## Hf4NiAs (space group No. 97)
r²SCAN results
per-atom electron population of the occupied As(4p) states: 3.7
occupied As 4p band centre relative to EF: -4.53 eV